DFT results

HSE06 + SOC predicts that electrons in YAgTe₂ [P-42₁m] has a Seebeck coefficient at 900 K (doping 1e+18 per cm³) of -674 μV/K, a Seebeck coefficient at 900 K (doping 1e+19 per cm³) of -477 μV/K, a Seebeck coefficient at 900 K (doping 1e+20 per cm³) of -287 μV/K and a Seebeck coefficient at 900 K (doping 1e+21 per cm³) of -135 μV/K.

r2SCAN + SOC gives electrons in antiperovskite Sc₃TlC (remark: The undoped crystal's own electrons and holes change the coefficient by 10 μV/K or more up to 10²⁰ per cm³ at 300 K, up to 10²⁰ at 600 K and up to 10²¹ at 900 K, and the second set's often at heavier doping and lower temperature too. Those values, of which some even have their sign reversed, hang on the overlap, and on giving electrons and holes the same relaxation time. r2SCAN can close a real gap. HSE06 gives these bands no gap) a Seebeck coefficient at 900 K (doping 1e+18 per cm³) of 7 μV/K, a Seebeck coefficient at 900 K (doping 1e+19 per cm³) of 4 μV/K, a Seebeck coefficient at 900 K (doping 1e+20 per cm³) of -20 μV/K and a Seebeck coefficient at 900 K (doping 1e+21 per cm³) of -123 μV/K.

HSE06 + SOC gives electrons in LaBiO3 [R-3] a Seebeck coefficient at 900 K (doping 1e+18 per cm³) of -700 μV/K, a Seebeck coefficient at 900 K (doping 1e+19 per cm³) of -502 μV/K, a Seebeck coefficient at 900 K (doping 1e+20 per cm³) of -310 μV/K and a Seebeck coefficient at 900 K (doping 1e+21 per cm³) of -148 μV/K.

r2SCAN + SOC predicts that holes in ordered GeSe₀.₅S₀.₅ [R3m] (remark: The undoped crystal's own electrons and holes change the coefficient by 10 μV/K or more up to 10¹⁹ per cm³ at 600 K and up to 10²⁰ at 900 K, and the second set's often at heavier doping and lower temperature too. Those values, of which some even have their sign reversed, hang on the gap, and on giving electrons and holes the same relaxation time. r2SCAN usually makes a gap too narrow. HSE06 gives these bands a gap of 0.64 eV) has a Seebeck coefficient at 900 K (doping 1e+18 per cm³) of -62 μV/K, a Seebeck coefficient at 900 K (doping 1e+19 per cm³) of 59 μV/K, a Seebeck coefficient at 900 K (doping 1e+20 per cm³) of 191 μV/K and a Seebeck coefficient at 900 K (doping 1e+21 per cm³) of 60 μV/K.

r2SCAN + SOC predicts that holes in Ba₂ZnTeO₆ [Fm-3m] has a Seebeck coefficient at 900 K (doping 1e+18 per cm³) of 850 μV/K, a Seebeck coefficient at 900 K (doping 1e+19 per cm³) of 653 μV/K, a Seebeck coefficient at 900 K (doping 1e+20 per cm³) of 455 μV/K and a Seebeck coefficient at 900 K (doping 1e+21 per cm³) of 257 μV/K.

HSE06 + SOC predicts that electrons in Na₄OBr₂ [I4/mmm] has a Seebeck coefficient at 900 K (doping 1e+18 per cm³) of -497 μV/K, a Seebeck coefficient at 900 K (doping 1e+19 per cm³) of -302 μV/K and a Seebeck coefficient at 900 K (doping 1e+20 per cm³) of -128 μV/K.

r2SCAN + SOC predicts that holes in GaSnO(BO3) [Pnma] has a Seebeck coefficient at 900 K (doping 1e+18 per cm³) of 717 μV/K, a Seebeck coefficient at 900 K (doping 1e+19 per cm³) of 519 μV/K, a Seebeck coefficient at 900 K (doping 1e+20 per cm³) of 322 μV/K and a Seebeck coefficient at 900 K (doping 1e+21 per cm³) of 138 μV/K.

r2SCAN + SOC gives electrons in ordered CdTe₀.₅S₀.₅ [R3m] (remark: The undoped crystal's own electrons and holes change the coefficient by 10 μV/K or more up to 10¹⁸ per cm³ at 600 K and up to 10¹⁹ at 900 K, and the second set's often at heavier doping and lower temperature too. Those values hang on the gap, and on giving electrons and holes the same relaxation time. r2SCAN usually makes a gap too narrow. HSE06 gives these bands a gap of 0.59 eV) a Seebeck coefficient at 900 K (doping 1e+18 per cm³) of -97 μV/K, a Seebeck coefficient at 900 K (doping 1e+19 per cm³) of -156 μV/K and a Seebeck coefficient at 900 K (doping 1e+20 per cm³) of -78 μV/K.

r2SCAN + SOC predicts that holes in gamma-diindium triselenide has a Seebeck coefficient at 900 K (doping 1e+18 per cm³) of 717 μV/K, a Seebeck coefficient at 900 K (doping 1e+19 per cm³) of 520 μV/K, a Seebeck coefficient at 900 K (doping 1e+20 per cm³) of 324 μV/K and a Seebeck coefficient at 900 K (doping 1e+21 per cm³) of 138 μV/K.

r2SCAN + SOC gives electrons in Ba3B6O11F2 [P21] a Seebeck coefficient at 900 K (doping 1e+18 per cm³) of -596 μV/K, a Seebeck coefficient at 900 K (doping 1e+19 per cm³) of -399 μV/K, a Seebeck coefficient at 900 K (doping 1e+20 per cm³) of -210 μV/K and a Seebeck coefficient at 900 K (doping 1e+21 per cm³) of -71 μV/K.

HSE06 + SOC gives holes in HfSn₂F₈ [C2/m] a Seebeck coefficient at 900 K (doping 1e+18 per cm³) of 748 μV/K, a Seebeck coefficient at 900 K (doping 1e+19 per cm³) of 550 μV/K, a Seebeck coefficient at 900 K (doping 1e+20 per cm³) of 354 μV/K and a Seebeck coefficient at 900 K (doping 1e+21 per cm³) of 169 μV/K.

r2SCAN + SOC predicts that holes in TmBi2O4Cl [P4/mmm] has a Seebeck coefficient at 900 K (doping 1e+18 per cm³) of 760 μV/K, a Seebeck coefficient at 900 K (doping 1e+19 per cm³) of 562 μV/K, a Seebeck coefficient at 900 K (doping 1e+20 per cm³) of 366 μV/K and a Seebeck coefficient at 900 K (doping 1e+21 per cm³) of 186 μV/K.